DFT results

Co₃PdNi₂(112̄0) surface [#187], 3.8 Å thick film; r²SCAN; surface energy σ: 2.19 J/m²
WGe2, (101) film, about 12 Å thick, with Si for the outermost Ge; HSE; density of states within about 0.2 eV of the Fermi energy: 0.341 states/eV per atom